Computed values

Crystal; Space group; Case; Functional; Result
intermetallic TaMoCo4; C2/m; Mo_Co^{0} center (site 1 of 3), 36-atom supercell, referenced to the pure elements; r2SCAN; formation energy 0.53 eV
uranium calcium oxide UCaO4; R-3m; F_i^{0} center, 24 atoms/cell; HSE06; "calculated largest gap near EF 2.759 eV; calculated E_gap (HOMO-LUMO) 0.495 eV; total magnetization of the cell 1 μB; maximum spin magnetic moment on a single atom 0.571 μB"
intermetallic Ru7Rh5; P-6m2; Ag_Rh center (next to 12 Rh), 20% Ag-doped; r²SCAN-L; D(E) averaged from about 0.4 eV below to about 0.4 eV above EF 1.042 states/eV per atom
intermetallic Sc3Cu2Al; P4/mmm; -; vdW-DF3-opt2; D(E) averaged from about 0.2 eV below to about 0.2 eV above EF 0.683 states/eV per atom